Relaxed structures from a DFT study of SiMe3Cl adsorbed on bare IrO2(110)

They can include metastable forms and reference structures, such as a clean host or a free molecule. Learned potentials proposed many of the starting structures, and made any amorphous part.

A slab (C3ClH9Ir36O72Si), relaxed in vdW-DF2 with the first 36 atoms held:
122
Lattice="11.7722 0 0 -4.5189 10.8703 0 0 0 30.993" pbc="T T F"
O 0 0 5.166
O 9.057 1.812 5.166
O 6.342 3.623 5.166
O 3.626 5.435 5.166
O 0.911 7.247 5.166
O -1.804 9.058 5.166
O 2.477 0.772 6.416
Ir 4.528 0.906 6.416
Ir 10.415 0.906 6.416
O 6.58 1.039 6.416
O -0.238 2.584 6.416
Ir 1.813 2.718 6.416
Ir 7.7 2.718 6.416
O 3.865 2.851 6.416
O 8.82 4.396 6.416
Ir -0.902 4.529 6.416
Ir 4.984 4.529 6.416
O 1.15 4.662 6.416
O 6.104 6.207 6.416
Ir 2.269 6.341 6.416
Ir 8.155 6.341 6.416
O -1.566 6.474 6.416
O 3.389 8.019 6.416
Ir -0.446 8.152 6.416
Ir 5.44 8.152 6.416
O 7.491 8.287 6.416
O 0.674 9.831 6.416
Ir -3.161 9.964 6.416
Ir 2.725 9.964 6.416
O 4.776 10.098 6.416
O 0 0 7.665
O 9.057 1.812 7.665
O 6.342 3.623 7.665
O 3.626 5.435 7.665
O 0.911 7.247 7.665
O -1.804 9.058 7.665
O 4.389 0.697 8.404
O 1.708 2.554 8.417
O -1.03 4.351 8.419
O 8.023 6.142 8.422
O 5.325 7.966 8.419
O 2.615 9.804 8.417
O 6.959 1.625 9.608
O 4.259 3.426 9.608
O 1.538 5.248 9.615
O -1.185 7.059 9.625
O 7.884 8.862 9.625
O 5.167 10.681 9.615
O 2.018 0.077 9.743
Ir 3.154 1.747 9.665
Ir 9.019 1.755 9.685
Ir 0.422 3.566 9.662
Ir 6.306 3.569 9.686
O 8.357 3.698 9.747
Ir 3.588 5.378 9.685
Ir 9.472 5.382 9.676
O 5.637 5.513 9.747
Ir 0.87 7.197 9.682
Ir 6.764 7.189 9.676
Ir -1.841 9.004 9.701
Ir 4.042 9.005 9.662
O 0.208 9.14 9.743
Ir 1.314 10.83 9.665
Ir 7.223 10.813 9.681
O -0.699 1.89 9.75
O 2.925 7.327 9.75
O 4.502 0.866 10.907
O 1.866 2.777 10.92
O -0.846 4.593 10.916
O 5.477 8.228 10.916
O 2.76 10.036 10.92
O 8.14 6.319 10.953
O 8.974 1.703 11.707
O 6.265 3.509 11.71
O 3.558 5.317 11.707
O 0.857 7.154 11.709
O 7.188 10.785 11.709
O -1.871 8.959 11.752
Ir 1.745 2.594 12.913
Ir -0.973 4.403 12.893
Ir 5.351 8.039 12.893
Ir 2.636 9.854 12.913
Ir 10.318 0.8 12.99
O -0.307 2.474 13.01
Ir 7.62 2.607 12.992
O 8.76 4.28 12.978
Ir 4.913 4.414 12.992
O 1.079 4.534 13.045
O 6.02 6.108 12.978
Ir 2.208 6.212 12.99
Ir 8.09 6.244 12.967
O -1.609 6.347 13.005
O 3.313 7.913 13.01
Ir -0.471 8.007 12.988
O 7.39 8.197 13.005
Ir -3.287 9.886 12.987
O 4.683 9.984 13.045
O 2.391 0.667 13.056
Ir 4.45 0.788 13.102
O 6.498 0.926 13.066
O 3.791 2.733 13.066
O 0.61 9.711 13.056
O 8.989 1.722 14.188
O 6.288 3.543 14.192
O 3.57 5.338 14.188
O 0.864 7.107 14.193
O 7.142 10.773 14.193
O -1.929 8.872 14.369
C 4.459 0.801 15.211
H 5.037 1.664 15.543
Cl 8.181 6.377 15.466
H 3.43 0.873 15.571
H 0.4 10.747 15.57
Si -2.345 8.25 15.849
H -0.276 6.918 16.219
H 7.398 9.643 16.215
C -0.884 7.606 16.806
C -3.506 9.348 16.803
H -0.25 8.449 17.096
H -2.973 10.259 17.095
H -1.23 7.107 17.715
H 7.938 8.837 17.712
